| Formula | System | Theory | Remark | Result |
|---|---|---|---|---|
| bare tetragonal W2N(001), of the β-Mo2N type | ordered monolayer of the carboxylic acid C19H38O2 (R-COOH → RCOO* + ½ H2, R = octadecyl) | r2SCAN+rVV10 on rev-vdW-DF2 geometries | not checked against measurements; the uncoated surface has a lower, rebuilt form; a small difference, which magnifies errors | grafting energy per additional molecule between grafting densities of 3.64 and 5.46 nm⁻² (negative = favourable) -4.8 eV |
| bare Cu(111) surface | ordered monolayer of the phosphonic acid C2H7O3P (R-PO(OH)2 → RPO3H* + ½ H2, R = ethyl) | rev-vdW-DF2 | not checked against measurements; a small difference, which magnifies errors | grafting energy per additional molecule between grafting densities of 4.55 and 5.21 nm⁻² (negative = favourable) -0.8 eV |
| bare Rh(111) surface | ordered monolayer of the amine C4H11N (R-NH2 → RNH2*, R = butyl) | BEEF-vdW on rev-vdW-DF2 geometries | not checked against measurements; a small difference, which magnifies errors | grafting energy per additional molecule between grafting densities of 4.02 and 4.60 nm⁻² (negative = favourable) -1.0 eV; grafting energy per additional molecule between grafting densities of 4.60 and 5.36 nm⁻² (negative = favourable) -0.3 eV |
| pristine (110) face of RuAl | ordered monolayer of the phosphonic acid C6H7O3P (R-PO(OH)2 → RPO3* + H2, R = phenyl) | rev-vdW-DF2 | not checked against measurements; r2SCAN+rVV10's magnetism here may be an artefact; a small difference, which magnifies errors; at one density or more, the molecules pull a cation off the surface, and may etch it | grafting energy per additional molecule between grafting densities of 3.19 and 3.99 nm⁻² (negative = favourable) 0.1 eV |
| bare tetragonal SrTiO3(001), SrO-ended | ordered monolayer of the amine C8H19N (R-NH2 → RNH2*, R = octyl) | BEEF-vdW on rev-vdW-DF2 geometries | not checked against measurements; a small difference, which magnifies errors | grafting energy per additional molecule between grafting densities of 3.30 and 4.95 nm⁻² (negative = favourable) -1.1 eV |
| bare Au(111) surface | ordered monolayer of the carboxylic acid C12H24O2 (R-COOH → RCOO* + ½ H2, R = undecyl) | BEEF-vdW on rev-vdW-DF2 geometries | not checked against measurements; without the herringbone reconstruction; a small difference, which magnifies errors | grafting energy per additional molecule between grafting densities of 3.92 and 4.58 nm⁻² (negative = favourable) -1.7 eV; grafting energy per additional molecule between grafting densities of 4.58 and 5.49 nm⁻² (negative = favourable) 1.6 eV |
| bare CoSi2(111), ending in a Si-Co-Si trilayer | ordered monolayer of the phosphonic acid C4H11O3P (R-PO(OH)2 → RPO3H* + ½ H2, R = butyl) | r2SCAN+rVV10 on rev-vdW-DF2 geometries | not checked against measurements; a small difference, which magnifies errors; at one density or more, a packing that reacted further is lower, so the layer may not last; at one density or more, a proton has passed between the heads, so the equation gives their average form; at one density or more, includes a rearrangement of the surface | grafting energy per additional molecule between grafting densities of 3.28 and 4.10 nm⁻² (negative = favourable) -2.1 eV |
| bare Re(0001) surface | ordered monolayer of the amine C6H7N (R-NH2 → RNH2*, R = phenyl) | optB88-vdW on rev-vdW-DF2 geometries | not checked against measurements; a small difference, which magnifies errors; at one density or more, not every molecule is bonded to the surface; at one density or more, a ring has leant over, and binds through its carbons | grafting energy per additional molecule between grafting densities of 3.81 and 4.36 nm⁻² (negative = favourable) -0.9 eV |
| bare NiAl(110) | ordered monolayer of the sulfonic acid C18H38O3S (R-SO3H → RSO3* + ½ H2, R = octadecyl) | BEEF-vdW on rev-vdW-DF2 geometries | not checked against measurements; a small difference, which magnifies errors | grafting energy per additional molecule between grafting densities of 3.46 and 4.33 nm⁻² (negative = favourable) -3.8 eV |
| bare Ag(111) surface | ordered monolayer of the phosphonic acid C6H6F9O3P (R-PO(OH)2 → RPO3H* + ½ H2, R = 1H,1H,2H,2H-perfluorohexyl) | rev-vdW-DF2 | not checked against measurements; a small difference, which magnifies errors | grafting energy per additional molecule between grafting densities of 2.32 and 2.78 nm⁻² (negative = favourable) -1.5 eV; grafting energy per additional molecule between grafting densities of 2.78 and 3.47 nm⁻² (negative = favourable) -1.5 eV |
| bare Ir(111) surface | ordered monolayer of the alcohol C8H18O (R-OH → RO* + ½ H2, R = octyl) | r2SCAN+rVV10 on rev-vdW-DF2 geometries | not checked against measurements; a thicker slab probably binds a little more strongly; a small difference, which magnifies errors | grafting energy per additional molecule between grafting densities of 3.93 and 4.49 nm⁻² (negative = favourable) -0.1 eV; grafting energy per additional molecule between grafting densities of 4.49 and 5.24 nm⁻² (negative = favourable) -0.9 eV |
| bare W(110) surface | ordered monolayer of the phosphonic acid C11H26NO3P (R-PO(OH)2 → RPO3H* + ½ H2, R = 11-aminoundecyl) | r2SCAN+rVV10 on rev-vdW-DF2 geometries | not checked against measurements; a small difference, which magnifies errors | grafting energy per additional molecule between grafting densities of 3.54 and 4.04 nm⁻² (negative = favourable) -3.9 eV; grafting energy per additional molecule between grafting densities of 4.04 and 4.72 nm⁻² (negative = favourable) -5.4 eV |
| bare Ta(110) surface | ordered monolayer of the sulfonic acid C6H6O3S (R-SO3H → RSO3* + ½ H2, R = phenyl) | optB88-vdW on rev-vdW-DF2 geometries | not checked against measurements; a small difference, which magnifies errors; at one density or more, a packing with broken molecules is lower, so the layer may not last | grafting energy per additional molecule between grafting densities of 4.35 and 5.21 nm⁻² (negative = favourable) -0.1 eV |
| bare Pd(111) surface | ordered monolayer of the thiol C8H18S (R-SH → RS* + ½ H2, R = octyl) | BEEF-vdW on rev-vdW-DF2 geometries | not checked against measurements; r2SCAN+rVV10's magnetism here may be an artefact; a small difference, which magnifies errors | grafting energy per additional molecule between grafting densities of 3.81 and 4.36 nm⁻² (negative = favourable) -0.8 eV; grafting energy per additional molecule between grafting densities of 4.36 and 5.09 nm⁻² (negative = favourable) -0.2 eV |
| bare Mo(110) surface | ordered monolayer of the carboxylic acid C13H10O2 (R-COOH → RCOO* + ½ H2, R = biphenyl-4-yl) | optB88-vdW on rev-vdW-DF2 geometries | not checked against measurements; a small difference, which magnifies errors; at one density or more, a carboxylate has bent over, and binds through its carbon too | grafting energy per additional molecule between grafting densities of 3.58 and 4.09 nm⁻² (negative = favourable) -2.7 eV |
| unpassivated (010) face of β-Ga2O3 | ordered monolayer of the sulfonic acid C18H38O3S (R-SO3H → RSO3* + H*, R = octadecyl, H* on a surface anion) | rev-vdW-DF2 | not checked against measurements; the uncoated surface has a lower, rebuilt form; a small difference, which magnifies errors | grafting energy per additional molecule between grafting densities of 1.46 and 2.91 nm⁻² (negative = favourable) -3.9 eV; grafting energy per additional molecule between grafting densities of 2.91 and 4.37 nm⁻² (negative = favourable) -3.8 eV |